{"formula": "Mg-Ti-Zn-In compound MgTiZnIn", "sg": "#47", "xc": "DFT (r2SCAN)", "electrons per atom (filled shells, In 5p)": 3.1, "band centre from the Fermi level (filled shells, In 5p) [eV]": -2.80}
{"formula": "yttrium platinum arsenide Y₂PtAs₂", "sg": "#186", "xc": "DFT (r2SCAN)", "mean Bader basin volume (Y) [Å³]": 15.5, "mean Bader basin volume (Pt) [Å³]": 23.6, "mean Bader basin volume (As) [Å³]": 28.2}
{"formula": "Mg-Pd-Al compound Mg₃Pd₁₂Al", "sg": "#123", "xc": "DFT (r2SCAN)", "mean Bader charge (Mg) [e]": 1.62, "mean Bader charge (Pd) [e]": -0.55, "mean Bader charge (Al) [e]": 1.78}
{"formula": "C₆H₁₄Cl₂N₈Sn", "sg": "#14", "xc": "r²SCAN+rVV10", "energy above hull [meV/atom]": 267, "cohesive energy [eV/atom]": 4.10, "density [g/cm³]": 1.96, "formation energy with spin-orbit coupling [eV/atom]": -0.117}
{"formula": "CoPtCu", "sg": "Pmmn", "xc": "DFT (r2SCAN)", "volume [Å³/atom]": 12.8}
{"formula": "C8H16O4", "sg": "I4", "xc": "r²SCAN+rVV10", "calculated band gap [eV]": 6.93}
{"formula": "BaSrPdAl", "sg": "R3m", "xc": "r²SCAN+rVV10", "formation energy [eV/atom]": -0.45}
{"formula": "Ta-Mo-Ir compound Ta₅Mo₄Ir", "sg": "#123", "xc": "DFT (r2SCAN)", "volume [Å³/atom]": 16.6}